DFT results

Within DFT (r2SCAN), Ga1 Mo4 Se8 (R3m) is found to have an enthalpy of formation of -0.70 eV per atom.
Within DFT (r2SCAN), Ba1 Ga1 N3 Th1 (P21/m) is found to have an enthalpy of formation of -1.09 eV per atom.
Ga1 Lu1 O6 Zn3 (R3m) was studied in DFT (r2SCAN), where its enthalpy of formation equals -2.23 eV per atom.
Within r2SCAN+U, orthorhombic CrVO4 is found to have an enthalpy of formation of -2.37 eV per atom.
Within r2SCAN+rVV10, I6 In1 Na1 Rb1 (P1) is found to have an enthalpy of formation of -0.97 eV per atom.
As2 P1 Sn3 (I4/mmm) was studied in DFT (r2SCAN), where its enthalpy of formation equals -0.03 eV per atom.
Nb (Fd-3m) was studied in DFT (r2SCAN), where its enthalpy of formation equals 0.15 eV per atom.
Within DFT (r2SCAN), Au1 Rh3 Zr4 (Imm2) is found to have an enthalpy of formation of -0.81 eV per atom.
Within DFT (r2SCAN), Ni1 Pd1 Zn2 (P4/mmm) is found to have an enthalpy of formation of -0.40 eV per atom.
Within DFT (r2SCAN), At1 Cs3 O6 Rb2 (C2/m) is found to have an enthalpy of formation of -1.21 eV per atom.
ZrSn3 (Cmcm) was studied in DFT (r2SCAN), where its enthalpy of formation equals -0.23 eV per atom.
Within DFT (r2SCAN), Sr4ZrTi3O12 (Pmmm) is found to have an enthalpy of formation of -3.46 eV per atom.
Within DFT (r2SCAN), Nd11Ni4In9 (Cmmm) is found to have an enthalpy of formation of -0.58 eV per atom.
Within DFT (r2SCAN), Mn1 Mo1 Nb1 W1 (F-43m) is found to have an enthalpy of formation of 0.06 eV per atom.
CsCoBr4 (I4122) was studied in r2SCAN+U+rVV10, where its enthalpy of formation equals -0.89 eV per atom.
Ca2YFe4SbO12 (P-1) was studied in r2SCAN+U, where its enthalpy of formation equals -2.38 eV per atom.
Within r2SCAN+rVV10, MgZrCl6 (P-31c) is found to have an enthalpy of formation of -2.20 eV per atom.
Within r2SCAN+U, Ac3FeGa2O9 (P-3m1) is found to have an enthalpy of formation of -2.97 eV per atom.
Within DFT (r2SCAN), Ni6GaB2 (Immm) is found to have an enthalpy of formation of -0.27 eV per atom.
Within DFT (r2SCAN), Ba2TmO3F (P4/nmm) is found to have an enthalpy of formation of -3.54 eV per atom.
Ga2 Y5 Zn1 (I4/mcm) was studied in DFT (r2SCAN), where its enthalpy of formation equals -0.48 eV per atom.
Pd1 S1 Sn1 (Pca21) was studied in DFT (r2SCAN), where its enthalpy of formation equals -0.54 eV per atom.
Within r2SCAN+rVV10, Cu1 Se2 Sr1 Te1 Y1 (Cmcm) is found to have an enthalpy of formation of -1.66 eV per atom.
C4H9N (P21/c) was studied in r2SCAN+rVV10, where its enthalpy of formation equals -0.14 eV per atom.
Within DFT (r2SCAN), B3 Br5 C6 La9 (Pmmn) is found to have an enthalpy of formation of -1.12 eV per atom.
Within DFT (r2SCAN), Sr2Ni3IrSb4 (P-4m2) is found to have an enthalpy of formation of -0.55 eV per atom.
Within DFT (r2SCAN), half-Heusler YAuSn (F-43m) is found to have an enthalpy of formation of -0.96 eV per atom.
Within r2SCAN+rVV10, Ag1 Br3 Li1 Tl1 (P21/m) is found to have an enthalpy of formation of -1.01 eV per atom.
Within DFT (r2SCAN), Ga1 Gd3 Mn1 S7 (P63) is found to have an enthalpy of formation of -1.84 eV per atom.
Ga3Al (I4/mmm) was studied in DFT (r2SCAN), where its enthalpy of formation equals 0.13 eV per atom.
K3NaSe4 (Immm) was studied in r2SCAN+rVV10, where its enthalpy of formation equals -1.03 eV per atom.
Ta3W2Mo4 (P-3m1) was studied in DFT (r2SCAN), where its enthalpy of formation equals -0.14 eV per atom.